First-principles data

## ScBN2 in R3m
MACE-MPA-0 (machine-learned potential) results
average volume per atom: 9.9 Å3/atom

## orthorhombic ordered In0.6Al0.4As in Imm2
PET-MAD-S 1.6+D3(BJ) (machine-learned potential) results
Debye temperature from elastic constants: 277.9 K

## monoclinic Se4 W1 Zn1 in C2/c, at a pressure of 1.5 GPa
rVV10 results
density of states N(E) averaged over approximately EF ± 0.4 eV: 0.318 states/eV per atom

## tetragonal CuAlSe2 (copper aluminum diselenide) in P4_2/m, biaxially strained by +2.25% in the (001) plane
r2SCAN results
remark: without LO-TO splitting
highest phonon wavenumber at q = 0 (without LO–TO splitting): 435 cm^-1

## trigonal Al2 Cu1 Pt3 Y2 in P3m1
N12-SX results
density of states N(E) averaged over approximately EF ± 0.2 eV: 0.443 states/eV per atom

## rhombohedral Cl1 H1 O1 Th1 in R-3m
HSE06+D3(BJ) results
elastic stiffness c13: 16.28 GPa
elastic stiffness c33: 54.45 GPa
elastic stiffness c44: 15.90 GPa
ν_VRH: 0.235

## orthorhombic Ag1 In1 Sr1 Zn2 in Imm2
PBEsol results
bulk resistivity at room temperature: 16.4 μΩ·cm

## ZrMoS4 in Pmmn, +1.2% uniaxial strain along [100]
r2SCAN+D3(BJ) results
remark: without LO-TO splitting
highest phonon wavenumber at q = 0 (without LO–TO splitting): 390 cm^-1

## rhombohedral Ge7 Si4 Sn3 in R3m
PET-MAD-S 1.6 (machine-learned potential) results
Voigt–Reuss–Hill shear modulus: 35.06 GPa
modulus of elasticity (Hill average): 88.85 GPa
elastic stiffness c11: 113.4 GPa
elastic stiffness c12: 40.82 GPa
elastic stiffness c13: 33.55 GPa
elastic stiffness c33: 130.3 GPa

## monoclinic Hf1 Pd10 Ta1 in C2/m
PET-OMat-S (machine-learned potential) results
ΔHf: -0.53 eV atom⁻¹

## monoclinic Cd2 Cs2 Sn1 Te4 in C2/m
PBEsol results
calculated minimum vertical band gap: 1.239 eV

## tetragonal Cu1 Li1 Pd6 Pt4 in I4/mmm
HSE06 results
density of states N(E) averaged over approximately EF ± 0.4 eV: 0.845 states/eV per atom
alloy formation enthalpy from the P4/mmm parent compounds Pt2Pd3Cu and Pt2Pd3Li: -7.619 meV per atom